First-principles data

| compound | case | theory | remark | O K-edge absorption onset shift relative to the same atom without the defect [eV] | O K-edge XAS centroid shift vs. the same atom in the defect-free structure [eV] |
|---|---|---|---|---|---|
| amorphous InGaZnO4 generated with a cooling rate of 3 K/ps | O atom (neighbours Zn at 1.99 Å (which has 4 O), Zn at 2.00 Å (4 O), Ga at 2.06 Å (5 O), In at 2.25 Å (5 O); 2.3 Å from the defect) at an O vacancy (charge +2; the missing O was bonded to 1 In, 1 Ga and 2 Zn; nearest metals Zn at 1.8 Å, Zn at 1.8 Å, Ga at 2.7 Å, In at 3.0 Å and Zn at 3.0 Å) | r2SCAN with half a core hole | such values missed their lab check; a learned potential made the glass; includes a lasting rearrangement of the glass | -0.27 | -0.28 |
| amorphous mixed oxide of indium, gallium and zinc in the atomic proportions 4:1:1 | O atom (neighbours Ga at 1.91 Å (which has 4 O), Zn at 2.04 Å (4 O), In at 2.14 Å (5 O), In at 2.21 Å (6 O); 3.8 Å from the defect) at an O vacancy (charge +2; the missing O was bonded to 2 In, 1 Ga and 1 Zn; nearest metals Ga at 2.3 Å, In at 2.3 Å, In at 2.5 Å, Zn at 2.7 Å and In at 3.6 Å) | r2SCAN with half a core hole | such values missed their lab check; a learned potential made the glass; includes a lasting rearrangement of the glass | 0.36 | -0.03 |
| amorphous mixed oxide of indium, gallium and zinc in the atomic proportions 1:3:6 | O atom (neighbours Ga at 1.93 Å (which has 4 O), Zn at 2.00 Å (4 O), Zn at 2.00 Å (4 O), In at 2.51 Å (5 O); 2.87 Å from the defect) at an O vacancy (charge +2; the missing O was bonded to 1 In and 2 Zn; nearest metals In at 2.3 Å, Zn at 2.6 Å, Zn at 2.9 Å, Zn at 2.9 Å and Zn at 3.1 Å) | LAK with a full core hole on r2SCAN geometries | such values missed their lab check; a learned potential made the glass | -0.64 | -0.14 |